Computed values

Co₇Ta₃W₃ [R3m]; GGA-PBEsol; density of states within about 0.4 eV of the Fermi level: 1.153 states/eV per atom
Ta₂N₂PF [Pc]; PBE+D3(BJ); density of states within about 0.4 eV of the Fermi level: 0.288 states/eV per atom
V₂WHfO₈ [P2]; r²SCAN; density of states within about 0.4 eV of the Fermi level: 0.360 states/eV per atom; spin polarisation near the Fermi level: 96.55 %; largest spin moment on one atom: 1.568 μB
Ni₃LiNa₂O₆ [P-1], -1.5% biaxial strain in the (010) plane; RPBE; density of states within about 0.4 eV of the Fermi level: 0.321 states/eV per atom; spin polarisation near the Fermi level: 86.42 %; largest spin moment on one atom: 0.774 μB
W₂VTiN₂ [C222₁]; r²SCAN; density of states within about 0.4 eV of the Fermi level: 0.407 states/eV per atom; energy relative to the Imm2 order: -3.686 meV/atom
PbSi₇C₄ [P3m1]; AM05; density of states within about 0.4 eV of the Fermi level: 0.189 states/eV per atom
Nb₃Mn₃YGe₆ [P6mm], +1.6% biaxial strain in the (0001) plane, other dimensions held; GGA-PBEsol; density of states within about 0.4 eV of the Fermi level: 0.520 states/eV per atom; spin polarisation near the Fermi level: 7.78 %; largest spin moment on one atom: 2.095 μB; energy relative to the unstrained cell: 8.312 meV/atom; mean in-plane stress, positive in tension: 4.956 GPa
Zr₈C₃N₅ [Cm]; WC; density of states within about 0.4 eV of the Fermi level: 0.269 states/eV per atom
ZrNbO4 [P21212]; GGA-PBE (remark: doubtful: a missing or small moment may come from starting with too little spin, or none); density of states within about 0.4 eV of the Fermi level: 0.478 states/eV per atom
PbSi₇C₄Ge₄ [P3m1]; GGA-PBE; density of states within about 0.4 eV of the Fermi level: 0.248 states/eV per atom
Fe3CoPt4Ni4 [Pmm2]; GGA-PBE; density of states within about 0.4 eV of the Fermi level: 0.928 states/eV per atom; spin polarisation near the Fermi level: -52.78 %; largest spin moment on one atom: 3.078 μB
C14 Fe₂Hf, +1.5% uniaxial strain along [0001]; GGA-PBE (remark: doubtful); density of states within about 0.4 eV of the Fermi level: 0.870 states/eV per atom
Mo₃O [P-31c]; GGA-PBE; density of states within about 0.4 eV of the Fermi level: 0.806 states/eV per atom
Lu2ScIn9 [P-3m1], -2.4% biaxial strain in the (11-20) plane; WC; density of states within about 0.4 eV of the Fermi level: 0.438 states/eV per atom
ordered Ta₅Ge₁.₅Si₁.₅ [Fmm2], +2% uniaxial strain along [001]; GGA-PBE; density of states within about 0.4 eV of the Fermi level: 0.505 states/eV per atom; energy relative to the unstrained cell: 5.989 meV/atom; uniaxial stress, positive in tension: 5.904 GPa
Al₁₀W₃NbTi₂ [P4mm], -1.5% biaxial strain in the (110) plane; LDA; density of states within about 0.4 eV of the Fermi level: 0.494 states/eV per atom; energy relative to the unstrained cell: 8.036 meV/atom; mean in-plane stress, positive in tension: -5.752 GPa